Calculated properties

Task: estimate the PET-MAD-S 1.6+D3(BJ) (machine-learned potential) result for Be2Zn3Se4Te (Imm2).
Answer: formation energy -0.78 eV/atom